- ε-Fe2N-type divanadium carbide: GGA-PBEsol (remark: without LO-TO splitting) ω_max(Γ) 739 1/cm
- GaNiO3 (#194), biaxially strained by +1% in the (11-20) plane, cell otherwise fixed: r²SCAN (remark: without LO-TO splitting) ω_max(Γ) 715 1/cm
- Ag3ZnPt4La2 (#21), +1% equibiaxial strain in (100): GGA-PBEsol (remark: without LO-TO splitting) ω_max(Γ) 183 1/cm
- HfMnPdRh (F-43m): PET-OMat-S (machine-learned potential) (remark: without LO-TO splitting) ω_max(Γ) 182 1/cm
- HgN2 (#12): r²SCAN (remark: without LO-TO splitting) ω_max(Γ) 2402 1/cm
- HgLiRbSe2 (#119): PET-OMAD-S (machine-learned potential) (remark: without LO-TO splitting) ω_max(Γ) 283 1/cm
- PbGeSi6 (#38): PET-OMat-S (machine-learned potential) (remark: without LO-TO splitting) ω_max(Γ) 467 1/cm
- gamma titanium aluminide, -1% uniaxial deformation along [001]: HISS (remark: without LO-TO splitting) ω_max(Γ) 314 1/cm